Crystal  Space group  System  Theory  Remark  Result
CrB-type YCo  Cmcm  (010) surface, ending in Y over Co  r2SCAN  -  shift of the outer Y atoms toward the vacuum, relative to the slab midplane 0.01 Å
BaTeO3  P21/m  N on O's site, site 2e at 0.85 0.25 0.89  r2SCAN with HSE06 band edges  further charges may be stable  (3+/+) level relative to the valence band maximum 1.11 eV; (3+/+) level's depth below the conduction band minimum 2.78 eV; acceptor ionization energy (0/-) 1.95 eV; (0/-) level's depth below the conduction band minimum 1.95 eV
α-quartz SiO2  P3_221, #154  C–Hf complex (C_O–Hf_Si)  PBE0  -  binding energy E_b (energy released on pairing) for C_O^0 + Hf_Si^0 → (C_O–Hf_Si)^0 -0.50 eV
Ca2Pd3In (0001) surface  R-3m, #166  terminated by In over Ca and, on the other side, terminated by Ca over 3 Pd  r2SCAN  -  surface energy averaged over both terminations 1.13 J/m²; isotropic part of the mean tensile surface stress 2.1 N/m
GaN  -  Sn–F complex (Sn_Ga–F_i)  HSE06  -  total magnetisation (charge state +1) 1 Bohr magnetons; total magnetisation (charge state 0) 0 Bohr magnetons
MgGe2O5  P-1, #2  Mg vacancy (V_Mg) diffusion, ion charge: 2, path: the easiest  r2SCAN on a learned potential's paths  -  diffusion barrier 2.56 eV
PuOF  P4/nmm  (101) surface, ending in OF over Pu, from the bulk band edges  HSE06  -  VBM depth below vacuum 4.27 eV
α-Bi2Te3  -  Bi vacancy (V_Bi) diffusion, ion charge: 3, path: the easiest  HSE06 on a learned potential's paths  -  diffusion barrier 1.27 eV
BaAgBi1−xPx (x = 0.5)  P6_3/mmc, #194  chemically disordered alloy  r2SCAN+rVV10  -  E_mix 28.6 meV atom⁻¹; mixing enthalpy interaction parameter 0.343 eV per shared site; density 6.91 g/cm³; relative volume deviation from Vegard's law 0.6 %
AgZnPS4  Pna21  Zn on S's site, site 4a at 0.11 0.75 0.33, in the growth that favours it most  r2SCAN with HSE06 band edges  -  defect formation energy at the valence band maximum (q = +4) 1.42 eV; defect formation energy at the valence band maximum (q = +3) 1.16 eV; defect formation energy at the valence band maximum (q = +2) 0.89 eV; defect formation energy at the valence band maximum (q = +1) 1.95 eV; defect formation energy at the valence band maximum (q = 0) 3.25 eV; defect formation energy at the valence band maximum (q = -1) 5.49 eV
Zr8O3N (110) surface  C2/m, #12  terminated by 2 O over 2 Zr and, on the other side, terminated by 2 Zr over 2 Zr and ON  r2SCAN  -  surface energy averaged over both terminations 1.89 J/m²; isotropic part of the mean tensile surface stress 1.5 N/m
Cr(BF4)2  C2/c  (110) surface, ending in F over 3 F, from the bulk band edges  r2SCAN+U  -  conduction band minimum below the vacuum level 5.31 eV